Crystal, Symmetry, Case, Method, Remark, Result
TaNbO5, "Pmn21, no. 31", "(100) slab, 9.6 Å slab", HSE06, -, computed smallest direct gap 3.612 eV
Ge2Sc2Se5, "P-3m1, no. 164", "two-dimensional (2D) nanosheet, 1L", LDA, -, computed band gap 0.8 eV
ordered InP0.5Sb0.5, "R3m, no. 160", "(11-20) slab, 4.4 Å slab", PBEsol, -, computed band gap 1.5 eV
InAlGa2O6, "Cm, no. 8", -, SevenNet-0 (machine-learned potential), -, volume 11 Å³/atom
Y2ScGaN4, "R3m, no. 160", "Pb replacing Ga (PbGa), site fraction 1/4", PBEsol, -, lattice constant a 3.300 Å; lattice constant c 31.91 Å; mean distance from the doped site to its 6 nearest neighbours 2.316 Å; change in volume per atom 2.287 %
MnFePtGa, "F-43m, no. 216", "(110) slab, 6.3 Å slab", PBE, -, work function 4.7 eV
ordered TiGe0.5Si1.5, "P2/c, no. 13", "(001) slab, 8.6 Å slab", WC, doubtful: it includes the strain energy of another functional's geometry, surface energy 2.0 J/m2
Hf3TiO8, Fmm2, "La substituting for Hf (4-fold site), 1 in 6", PBE, -, net spin moment of the cell 0.983 μB; largest spin moment on one atom 0.083 μB
rocksalt germanium carbide, "Fm-3m, no. 225", "(001) slab, 6.5 Å slab", LDA, -, computed band gap 0.0 eV
Ti4PdPt3Sn3Si, "R3m, no. 160", -, r2SCAN, -, electron effective mass 1.36 m_e
D019 Fe3Sn, P63/mmc, "Zn substituting for Sn, 16.7% Zn", PBEsol, -, density of states within about 0.4 eV of the Fermi level 0.737 states/eV per atom; spin polarisation near the Fermi level -26.05 %; net spin moment of the cell 40.97 μB; largest spin moment on one atom 2.335 μB
Mg2Zn4Se3Te3, P3m1, "neutral Mg interstitial, 36-atom cell", HSE06@PBE, -, computed widest gap near the Fermi level 0.879 eV; computed gap between filled and empty levels 0.879 eV
Pb2SnS3, "P21/m, no. 11", "(010) slab, 6.3 Å slab", HSE06@PBE, -, computed band gap 0.9 eV
SrPd2As2, "I4/mmm, no. 139", "neutral As vacancy defect (VAs), relative to the pure elements, supercell of 25 atoms", PBEsol, doubtful: it includes the strain energy of another functional's geometry, formation energy 1.6 eV
Bi2Sb4Se6Te3, C2/m, "sheet, 1 layer", PBE+D3(BJ), -, ionization potential 5.5 eV
Pb3SSeTe, "P3m1, no. 156", "(11-20) slab, 4.3 Å slab", PBE, -, electron affinity 3.3 eV